Simulation summary

r2SCAN run on Al5 Pd4 Ru1 in P4/mmm, tetragonal finished: states at the Fermi level = 0.25 per eV per atom
r2SCAN run on Ga1 Mn3 Zr2 in R-3m, rhombohedral finished: plasma frequency = 2.00 eV, rms Fermi velocity = 1.91 ×10⁵ m/s, resistivity times mean free path = 25.1 ×10⁻¹⁶ Ω m²
r2SCAN run on Ir2 La1 Mg3 in C2/m, monoclinic finished: permittivity at 633 nm (ε1) = -2.9, permittivity at 633 nm (ε2) = 23
r2SCAN + spin-orbit coupling run on Al1 Cl5 N1 P1 in P-1, triclinic finished: r2SCAN gap with the coupling = 4.50 eV